First-principles data

| compound | case | method | remark | binding energy (positive if bound) relative to 2 separate atoms of interstitial H 7.9 Å into the Si (Fermi level at the VBM of Si) [eV] |
|---|---|---|---|---|
| silicon vacancy with 2 added hydrogen atoms near the interface of HfO$_{2}$ on silicon(001) | 3.1 Å inside the Si from interface 1, where its top (001) surface meets HfO$_{2}$ | HSE06 | one site in one model; includes a wider rearrangement of the stack; its rebonding leaves an atom further out short of a bond; the passivant doesn't stay bonded at the defect; its depth differs with its charge; not checked against measurements | 2.56 |